{"formula": "Ga2In2P2SbAs", "sg": "Pmm2", "case": "superlattice with a 3 + 3 repeat", "xc": "PBE", "mean nearest-neighbour (NN) distance of antimony for a coordination number of 4 [Å]": 2.718}